Simulation summary

crystal, space group, theory, vibrational contribution to the free energy at 50 K [meV atom⁻¹], vibrational contribution to the free energy at 100 K [meV atom⁻¹], vibrational contribution to the free energy at 200 K [meV atom⁻¹], vibrational contribution to the free energy at 298 K [meV atom⁻¹], vibrational contribution to the free energy at 600 K [meV atom⁻¹], vibrational contribution to the free energy at 1000 K [meV atom⁻¹]
rosiaite-type calcium metaantimonate, -, r2SCAN meta-GGA, 72, 71, 63, 48, -31, -192
ice XI (water), -, r2SCAN+rVV10, 235, 234, 228, 218, 168, 67
TiCl4 (titanium tetrachloride), "P2_1/c, #14", r2SCAN+rVV10, 34, 27, 2, -34, -183, -440
NiMnO2(OH), "Cmc2_1, #36", r2SCAN+U, 110, 109, 103, 91, 23, -116
Al5O3N3, "Pmm2, #25", r2SCAN meta-GGA, 96, 95, 91, 83, 26, -102
antifluorite dimagnesium carbide, -, r2SCAN meta-GGA, 64, 63, 56, 42, -38, -201
L10 MnIr, "P4/mmm, #123", r2SCAN meta-GGA, 33, 30, 14, -14, -140, -367
TlScSe2, "R-3m, #166", r2SCAN+rVV10, 22, 15, -13, -52, -214, -490